We ran r2SCAN+U on the scandium vanadium oxide Sc2VO5 (Pna21) and found that its mean Sc Bader volume is 8.6 Å³, its mean V Bader volume is 6.9 Å³ and its mean O Bader volume is 12.8 Å³.
When intermetallic YMg4Pd2 (P42/mnm) is calculated with r²SCAN, the mean Y Bader volume is 17.7 Å³, the mean Mg Bader volume is 9.2 Å³ and the mean Pd Bader volume is 45.1 Å³.
We ran r²SCAN on intermetallic Sc3TiIr4 (P4/mmm) and found that its mean Sc Bader volume is 9.6 Å³, its mean Ti Bader volume is 8.7 Å³ and its mean Ir Bader volume is 23.1 Å³.
When Na2CoCuH6 (P-3m1) is calculated with r²SCAN, the mean Na Bader volume is 9.7 Å³, the mean Co Bader volume is 11.1 Å³, the mean Cu Bader volume is 16.8 Å³ and the mean H Bader volume is 8.9 Å³.
When intermetallic Ca2Ni3 (Cmce) is calculated with r²SCAN, the mean Ca Bader volume is 14.1 Å³ and the mean Ni Bader volume is 20.2 Å³.
When HPOF2 (Pbca) is calculated with r2SCAN+rVV10, the mean H Bader volume is 7.8 Å³, the mean P Bader volume is 3.8 Å³, the mean O Bader volume is 17.7 Å³ and the mean F Bader volume is 16.1 Å³.
We ran r²SCAN on intermetallic LiZrPtAl (F-43m) and found that its mean Li Bader volume is 3.2 Å³, its mean Zr Bader volume is 14.6 Å³, its mean Pt Bader volume is 34.4 Å³ and its mean Al Bader volume is 11.2 Å³.
When intermetallic La6Ag2Au (P-3m1) is calculated with r²SCAN, the mean La Bader volume is 29.0 Å³, the mean Ag Bader volume is 33.3 Å³ and the mean Au Bader volume is 33.6 Å³.
We ran r2SCAN+rVV10 on the cesium scandium neptunium selenide Cs4Sc3NpSe8 (R-3m) and found that its mean Cs Bader volume is 35.5 Å³, its mean Sc Bader volume is 11.3 Å³, its mean Np Bader volume is 21.6 Å³ and its mean Se Bader volume is 35.4 Å³.
We ran r²SCAN on double perovskite Sr2NdTaO6 and found that its mean Sr Bader volume is 16.8 Å³, its mean Nd Bader volume is 16.3 Å³, its mean Ta Bader volume is 9.0 Å³ and its mean O Bader volume is 14.8 Å³.
We ran r²SCAN on ZrPdPtAu (I-4m2) and found that its mean Zr Bader volume is 12.3 Å³, its mean Pd Bader volume is 16.5 Å³, its mean Pt Bader volume is 19.6 Å³ and its mean Au Bader volume is 18.8 Å³.
We ran r2SCAN+rVV10 on the barium calcium mercury antimonide BaCaHgSb2 (Cmc21) and found that its mean Ba Bader volume is 30.2 Å³, its mean Ca Bader volume is 15.0 Å³, its mean Hg Bader volume is 29.7 Å³ and its mean Sb Bader volume is 44.0 Å³.
We ran r²SCAN on K3Na(SO3)2 (P-3m1) and found that its mean K Bader volume is 19.3 Å³, its mean Na Bader volume is 8.3 Å³, its mean S Bader volume is 14.9 Å³ and its mean O Bader volume is 16.4 Å³.
We ran r2SCAN+rVV10 on the manganese titanium sulfide MnTi2S6 (C2/m) and found that its mean Mn Bader volume is 8.9 Å³, its mean Ti Bader volume is 8.6 Å³ and its mean S Bader volume is 24.8 Å³.
When CaCoRhB2 (I-4m2) is calculated with r²SCAN, the mean Ca Bader volume is 13.2 Å³, the mean Co Bader volume is 12.6 Å³, the mean Rh Bader volume is 17.5 Å³ and the mean B Bader volume is 12.2 Å³.
We ran r2SCAN+U on the copper magnesium platinum oxide CuMgPt2O6 (Cmmm) and found that its mean Cu Bader volume is 11.1 Å³, its mean Mg Bader volume is 5.0 Å³, its mean Pt Bader volume is 13.0 Å³ and its mean O Bader volume is 11.0 Å³.